MgPt in #123 (wavelength: 633, thickness: 10) was studied in r²SCAN, for the best-conducting or the mean polarisation, where its Epl of the lowest plasmon mode (best-conducting or average polarization) equals 16.02 eV.

ZrAs2 in Pnma was studied in r²SCAN+rVV10, for the best-conducting or the mean polarisation, where its Epl of the lowest plasmon mode (best-conducting or average polarization) equals 18.96 eV.

ZrGeSb in #129 was studied in r²SCAN, for the best-conducting or the mean polarisation, where its Epl of the lowest plasmon mode (best-conducting or average polarization) equals 17.44 eV.

Within r²SCAN, for the best-conducting or the mean polarisation, ullmannite (nickel antimonide sulfide) is found to have an Epl of the lowest plasmon mode (best-conducting or average polarization) of 6.21 eV.

Li3MgPt2Ge2 in #160 (wavelength: 633, thickness: 10) was studied in PBEsol, for the best-conducting or the mean polarisation, where its Epl of the lowest plasmon mode (best-conducting or average polarization) equals 2.39 eV.

TaWSi4 in #65 was studied in r²SCAN, for the best-conducting or the mean polarisation, where its Epl of the lowest plasmon mode (best-conducting or average polarization) equals 21.58 eV.

LiYPt2 in Fm-3m (wavelength: 633, thickness: 10) was studied in PBEsol, for the best-conducting or the mean polarisation (remark: above a zero of ε1 at 3.32 eV that is too damped to count), where its Epl of the lowest plasmon mode (best-conducting or average polarization) equals 11.43 eV.

Mg4Al3Ge4 in #12 (wavelength: 300, thickness: 10) was studied in PBEsol, for the best-conducting or the mean polarisation, where its Epl of the lowest plasmon mode (best-conducting or average polarization) equals 14.93 eV.

Within PBE, for the best-conducting or the mean polarisation, Ta3Be2 in #127 (wavelength: 633, thickness: 10) is found to have an Epl of the lowest plasmon mode (best-conducting or average polarization) of 20.24 eV.

Within r²SCAN+rVV10, for the best-conducting or the mean polarisation, Pd2Te4Se3 in R3 (remark: above a zero of ε1 at 5.95 eV that is too damped to count) is found to have an Epl of the lowest plasmon mode (best-conducting or average polarization) of 19.60 eV.

Li2Mg2Ga5Al in #160 was studied in r²SCAN, for the best-conducting or the mean polarisation (remark: above a zero of ε1 at 0.87 eV that is too damped to count), where its Epl of the lowest plasmon mode (best-conducting or average polarization) equals 13.71 eV.

BaPbI in P4/nmm was studied in r²SCAN+rVV10, for the best-conducting or the mean polarisation, where its Epl of the lowest plasmon mode (best-conducting or average polarization) equals 2.58 eV.

Within PBEsol, for the best-conducting or the mean polarisation, ScIr2Al in #225 (wavelength: 633, thickness: 10) (remark: above a zero of ε1 at 0.16 eV that is too damped to count) is found to have an Epl of the lowest plasmon mode (best-conducting or average polarization) of 17.08 eV.

NaRh2P2 in #38 was studied in r²SCAN, for the best-conducting or the mean polarisation, where its Epl of the lowest plasmon mode (best-conducting or average polarization) equals 18.72 eV.

SrCuSi in #187 (wavelength: 555, thickness: 10) was studied in PBEsol, for the best-conducting or the mean polarisation (remark: above a zero of ε1 at 0.83 eV that is too damped to count), where its Epl of the lowest plasmon mode (best-conducting or average polarization) equals 2.88 eV.

molybdenum(IV) oxide (MoO2) in #60 was studied in r²SCAN, for the best-conducting or the mean polarisation, where its Epl of the lowest plasmon mode (best-conducting or average polarization) equals 12.01 eV.

Within r²SCAN, for the best-conducting or the mean polarisation, Ca2CuZn in #38 is found to have an Epl of the lowest plasmon mode (best-conducting or average polarization) of 10.57 eV.

BaBiI in #129 was studied in r²SCAN+rVV10, for the best-conducting or the mean polarisation, where its Epl of the lowest plasmon mode (best-conducting or average polarization) equals 2.30 eV.

Within r²SCAN, for the best-conducting or the mean polarisation, Mg3NiPt2Sn3 in #44 (remark: above a zero of ε1 at 2.95 eV that is too damped to count) is found to have an Epl of the lowest plasmon mode (best-conducting or average polarization) of 15.13 eV.

Within r²SCAN+rVV10, for the best-conducting or the mean polarisation, LiInI in P-1 (wavelength: 633, thickness: 10) is found to have an Epl of the lowest plasmon mode (best-conducting or average polarization) of 3.72 eV.

Within r²SCAN, for the best-conducting or the mean polarisation, BaZnSb2 in I4/mmm is found to have an Epl of the lowest plasmon mode (best-conducting or average polarization) of 12.08 eV.

Within r²SCAN, for the best-conducting or the mean polarisation, BaMg2CoH8 in #47 (wavelength: 633, thickness: 10) is found to have an Epl of the lowest plasmon mode (best-conducting or average polarization) of 1.93 eV.

Within r²SCAN, for the best-conducting or the mean polarisation, Na2CaPt in #63 is found to have an Epl of the lowest plasmon mode (best-conducting or average polarization) of 7.22 eV.

D88 pentamolybdenum trisilicide was studied in r²SCAN, for the best-conducting or the mean polarisation (remark: above a zero of ε1 at 1.60 eV that is too damped to count), where its Epl of the lowest plasmon mode (best-conducting or average polarization) equals 23.40 eV.